{"compound": "WCo3", "space_group": "I4/mmm, #139", "method": "r²SCAN", "L*": 81, "redness (a*)": 1, "b* value": -4, "C*": 4}
{"compound": "RhPtGe2", "space_group": "Pmc21, #26", "method": "r²SCAN", "L*": 77, "redness (a*)": -2, "b* value": -1, "C*": 2}
{"compound": "CsH2Te", "space_group": "Cmcm, #63", "method": "r²SCAN+rVV10", "L*": 49, "redness (a*)": -9, "b* value": -11, "C*": 14}
{"compound": "Pt2IrS6", "space_group": "C2/m, #12", "method": "r²SCAN+rVV10", "L*": 67, "redness (a*)": 2, "b* value": -3, "C*": 4}
{"compound": "ordered NiIn0.5Al0.5", "space_group": "P63/mmc, #194", "method": "r²SCAN", "L*": 72, "redness (a*)": -1, "b* value": -2, "C*": 2}
{"compound": "Pt2ZnAl", "space_group": "P4/mmm, #123", "method": "r²SCAN", "L*": 75, "redness (a*)": 8, "b* value": 7, "C*": 10}
{"compound": "Ti3MnRh2Al3", "space_group": "P-62m, #189", "method": "r²SCAN", "L*": 80, "redness (a*)": -1, "b* value": 4, "C*": 5}
{"compound": "NiPdPt4", "space_group": "P4/mmm, #123", "method": "r²SCAN", "L*": 88, "redness (a*)": 1, "b* value": 4, "C*": 4}